Calculated properties

antipolar orthorhombic (Pbca) Hf0.5Zr0.5O2 with Y on 6.25% of the cation sites and W on 3.12% of the cation sites, stress-free, one quasi-random Zr15Hf14Y2WO64 cell by DFT (PBEsol) (remark: not checked against measurements) -> shortest edge of the pseudocubic cell 5.021 Å, middle edge of the pseudocubic cell 5.073 Å, longest edge of the pseudocubic cell 5.240 Å
P21/c monoclinic phase of HfO2 with Mg dopants on 6.25% of cation sites and W co-dopants on 6.25%, cell and ions relaxed to zero stress, single Hf28Mg2W2O64 SQS cell by r²SCAN+rVV10 (remark: not checked against measurements) -> shortest edge of the pseudocubic cell 5.075 Å, middle edge of the pseudocubic cell 5.160 Å, longest edge of the pseudocubic cell 5.247 Å
antipolar orthorhombic (Pbca) ZrO2 with La on 12.5% of the cation sites and compensating vacancies on 3.12% of the O sites, clamped to the polar phase's (111) plane at -2% biaxial strain, in its own lowest orientation, one quasi-random Zr28La4O62 cell by r2SCAN meta-GGA (remark: not checked against measurements) -> shortest edge of the pseudocubic cell 5.136 Å, middle edge of the pseudocubic cell 5.159 Å, longest edge of the pseudocubic cell 5.242 Å
polar orthorhombic (Pca21) ZrO2 with Y on 12.5% of the cation sites and compensating vacancies on 3.12% of the O sites, film constrained in plane to the (001) net of the polar phase, biaxially strained by +2%, own lowest-energy orientation, alloy modeled by one Zr28Y4O62 SQS by DFT-LDA (remark: not checked against measurements) -> shortest edge of the pseudocubic cell 4.992 Å, middle edge of the pseudocubic cell 5.157 Å, longest edge of the pseudocubic cell 5.324 Å
polar orthorhombic (Pca21) HfO2 with Gd on 6.25% of the cation sites and compensating vacancies on 1.56% of the O sites, film constrained in plane to the (111) net of the polar phase, biaxially strained by +3%, own lowest-energy orientation, alloy modeled by one Hf30Gd2O63 SQS by DFT (PBEsol) (remark: not checked against measurements) -> shortest edge of the pseudocubic cell 5.107 Å, middle edge of the pseudocubic cell 5.117 Å, longest edge of the pseudocubic cell 5.310 Å
monoclinic (P21/c) Hf0.5Zr0.5O2 with Mg on 3.12% of the cation sites, compensating vacancies on 1.56% of the O sites and uncompensated vacancies on 1.56% of the O sites, stress-free, one quasi-random Zr16Hf15MgO62 cell by r²SCAN+rVV10 (remark: not checked against measurements) -> shortest edge of the pseudocubic cell 5.113 Å, middle edge of the pseudocubic cell 5.194 Å, longest edge of the pseudocubic cell 5.273 Å
monoclinic (P21/c) ZrO2 with Nd on 6.25% of the cation sites and compensating vacancies on 1.56% of the O sites, clamped to the polar phase's (111) plane at +2% biaxial strain, in its own lowest orientation, one quasi-random Zr30Nd2O63 cell by r2SCAN meta-GGA (remark: not checked against measurements) -> shortest edge of the pseudocubic cell 5.023 Å, middle edge of the pseudocubic cell 5.182 Å, longest edge of the pseudocubic cell 5.369 Å
P21/c monoclinic phase of Hf0.5Zr0.5O2 with Sc dopants on 9.38% of cation sites and P co-dopants on 9.38%, cell and ions relaxed to zero stress, single Hf13Zr13Sc3P3O64 SQS cell by r²SCAN+rVV10 (remark: not checked against measurements) -> shortest edge of the pseudocubic cell 5.127 Å, middle edge of the pseudocubic cell 5.193 Å, longest edge of the pseudocubic cell 5.357 Å
polar orthorhombic Hf0.5Zr0.5O2 with Ti substituting for 12.5% of the cations, film constrained in plane to the (001) net of the polar phase, biaxially strained by +2%, own lowest-energy orientation, alloy modeled by one Hf14Zr14Ti4O64 SQS by r²SCAN+rVV10 (remark: not checked against measurements) -> shortest edge of the pseudocubic cell 4.957 Å, middle edge of the pseudocubic cell 5.096 Å, longest edge of the pseudocubic cell 5.340 Å
tetragonal (P42/nmc) Hf0.5Zr0.5O2 with Ho on 12.5% of the cation sites and compensating vacancies on 3.12% of the O sites, stress-free, one quasi-random Hf14Zr14Ho4O62 cell by HSE06 hybrid DFT (remark: not checked against measurements; the tetragonal cell is distorted, and is tetragonal only on average) -> shortest edge of the pseudocubic cell 5.115 Å, middle edge of the pseudocubic cell 5.117 Å, longest edge of the pseudocubic cell 5.164 Å
Mg-substituted Pbca Hf0.5Zr0.5O2 (antipolar orthorhombic), Mg/(all cations) = 3.12%, compensating O vacancy site fraction = 1.56%, film constrained in plane to the (001) net of the polar phase, biaxially strained by +1%, own lowest-energy orientation, alloy modeled by one Zr16Hf15MgO63 SQS by DFT (PBEsol) (remark: not checked against measurements) -> shortest edge of the pseudocubic cell 4.975 Å, middle edge of the pseudocubic cell 5.083 Å, longest edge of the pseudocubic cell 5.286 Å
non-polar orthorhombic (Pbcn) HfO2 with Ca on 6.25% of the cation sites and Ta on 12.5% of the cation sites, stress-free, one quasi-random Hf26Ta4Ca2O64 cell by r²SCAN+rVV10 (remark: not checked against measurements) -> shortest edge of the pseudocubic cell 4.908 Å, middle edge of the pseudocubic cell 5.201 Å, longest edge of the pseudocubic cell 5.688 Å